Computed values

## decomposition of SiClF3* to SiF3* + Cl* over silicon-terminated tetragonal WSi2(112) with preadsorbed fluorine (9.6 atoms/nm²), A = 1.24 nm²
optB88-vdW//rev-vdW-DF2 results
remark: the same calculation in rev-vdW-DF2 missed its lab check on clean surfaces' barriers; the surface itself rearranges; the layer rearranges into a higher form than its reference, and a lower one may exist; an adsorbed state may be short-lived; the barrier may be too high, as the path starts above the reactants' lowest state; may include a further rebuilding of the surface
ETS − E(separately adsorbed products): 1.91 eV

## Si3H8* → SiH3SiHSiH3* + H* on Ru/Si-terminated CsCl-type RuSi(110) with 7.2 Cl/nm² preadsorbed, A = 0.97 nm²
optB88-vdW//rev-vdW-DF2 results
remark: the same calculation in rev-vdW-DF2 missed its lab check on clean surfaces' barriers; the surface itself rearranges; the layer rearranges into a higher form than its reference, and a lower one may exist; an adsorbate has partly split; an adsorbed state may be short-lived; the barrier may be too high, as the path starts above the reactants' lowest state
ETS − E(separately adsorbed products): 0.70 eV

## reaction Al(CH3)3* → Al(CH3)2* + CH3* on Al-terminated RuAl(100) precovered with 1.9 chd per nm², 1.61 nm² cell, chd: 1,3-cyclohexadiene
rev-vdW-DF2 results
remark: this method missed its lab check on clean surfaces' barriers; the program warned about an electronic state
ETS − E(separately adsorbed products): 0.68 eV

## reaction of adsorbed Si2H6 with adsorbed chlorine to form adsorbed SiH3SiH2 and adsorbed HCl on Co/Si-terminated CoSi(100) carrying 8.5 preadsorbed Cl atoms per nm², A = 1.17 nm²
optB88-vdW//rev-vdW-DF2 results
remark: the same calculation in rev-vdW-DF2 missed its lab check on clean surfaces' barriers; the surface itself rearranges; the layer rearranges into a higher form than its reference, and a lower one may exist
ETS − E(separately adsorbed products): 1.19 eV

## N2O* → NO* + N* on Mo(110) precovered with 2.7 CH2CHCH2/nm², A = 1.12 nm²
r²SCAN+rVV10//rev-vdW-DF2 results
remark: the same calculation in rev-vdW-DF2 missed its lab check on clean surfaces' barriers
ETS − E(separately adsorbed products): 2.54 eV
TS energy vs. gas-phase reactant: -2.84 eV

## reaction (Cp)* → cyclo[CCHCHCHCH]* + H* on Si-terminated PtSi(011) (axes b < a < c) precovered with 15.8 Si per nm², A = 1.58 nm²
r²SCAN+rVV10//rev-vdW-DF2 results
remark: the same calculation in rev-vdW-DF2 missed its lab check on clean surfaces' barriers; the surface itself rearranges; the layer rearranges into a lower form than its reference; an adsorbed state may be short-lived; the search may have missed a lower arrangement of the layer
ETS − E(separately adsorbed products): 1.72 eV

## the reaction SiH3CH3* → CH3* + SiH3* on Si-terminated tetragonal MoSi2(112) precovered with 16.9 F per nm², 1.24 nm² cell
RPBE//rev-vdW-DF2 results
remark: the surface itself rearranges; the layer rearranges into a higher form than its reference, and a lower one may exist; the layer has a lower arrangement that the search missed; may include a further rebuilding of the surface
ETS − E(separately adsorbed products): 2.44 eV

## CH4* → CH3* + H* on Si-terminated Mo3Si(110) with 7.4 CH3 nm⁻² preadsorbed, A = 1.35 nm²
rev-vdW-DF2 results
remark: this method missed its lab check on clean surfaces' barriers; the layer rearranges into a lower form than its reference; the layer has a lower arrangement that the search missed; the barrier may be too high, as the path starts above the reactants' lowest state; the layer rearranges into a higher form than its reference, and a lower one may exist
ETS − E(separately adsorbed products): 0.50 eV

## the reaction H2O2* → 2 OH* on Ir(111) precovered with 1.9 (EtCp) per nm², 1.61 nm² cell
RPBE//rev-vdW-DF2 results
ETS − E(separately adsorbed products): 2.19 eV

## surface reaction CH3C(CH2)N(a) → CH3CN(a) + CH2(a) on Si-terminated CoSi2(111) with N preadsorbed at 5.4 atoms nm⁻², A = 1.12 nm²
r²SCAN+rVV10//rev-vdW-DF2 results
remark: the same calculation in rev-vdW-DF2 missed its lab check on clean surfaces' barriers; the surface itself rearranges; the layer rearranges into a lower form than its reference; the layer has a lower arrangement that the search missed; the barrier may be too high, as the path starts above the reactants' lowest state; may include a further rebuilding of the surface; the layer is metastable
ETS − E(separately adsorbed products): 1.29 eV

## surface reaction AlH(CH3)2(a) → AlH(CH3)(a) + CH3(a) on Al-terminated Al3Ti(110) with F preadsorbed at 15.0 atoms nm⁻², A = 1.4 nm²
RPBE//rev-vdW-DF2 results
remark: the surface itself rearranges; the layer rearranges into a lower form than its reference; the layer has a lower arrangement that the search missed; the barrier may be too high, as the path starts above the reactants' lowest state; the saddle has no imaginary mode on a rigid slab; the layer rearranges into a higher form than its reference, and a lower one may exist; may include a further rebuilding of the surface; the saddle is mainly another motion than the bond's breaking
ETS − E(separately adsorbed products): 3.21 eV

## splitting of surface-bound CH3CH2I into surface-bound CH3CHI and one H adatom on Ru(0001) with C6H5C2H5 preadsorbed at an areal density of 1.3 nm⁻², 1.59 nm² cell, PhEt: ethylbenzene
RPBE//rev-vdW-DF2 results
remark: an adsorbed state may be short-lived; further bonds break past the saddle; the top lies below the separated reactants or products
ETS − E(separately adsorbed products): -0.26 eV